First-principles data

magnesium zinc sulfide MgZn2S3 (P3m1) by DFT-PBEsol (remark: without LO-TO splitting) => highest-frequency Γ mode without LO–TO splitting 379 cm⁻¹
KGaO2 (potassium metagallate) (Pna2_1) by DFT-PBEsol (remark: without LO-TO splitting) => highest-frequency Γ mode without LO–TO splitting 757 cm⁻¹
BaLa2Zn2 intermetallic (Cmmm), at the lattice parameters of BaCa2Zn2 by DFT-PBEsol (remark: without LO-TO splitting) => highest-frequency Γ mode without LO–TO splitting 166 cm⁻¹
strontium calcium fluoride SrCa2F6 (P-31m) by PET-MAD-S 1.6+D3(BJ) (machine-learned potential) (remark: without LO-TO splitting) => highest-frequency Γ mode without LO–TO splitting 404 cm⁻¹
Cs2YbCl4 (I4/mmm) by DFT-PBEsol (remark: without LO-TO splitting) => highest-frequency Γ mode without LO–TO splitting 252 cm⁻¹
AlMg2Zn3Y3La3 (Imm2) by DFT-r2SCAN (remark: without LO-TO splitting) => highest-frequency Γ mode without LO–TO splitting 226 cm⁻¹
niobium rhodium silicide Nb2RhSi2 (P4/mbm) by DFT-PBEsol (remark: without LO-TO splitting) => highest-frequency Γ mode without LO–TO splitting 471 cm⁻¹
TaZnAl2 intermetallic (I-4m2) by optPBE-vdW (remark: without LO-TO splitting) => highest-frequency Γ mode without LO–TO splitting 349 cm⁻¹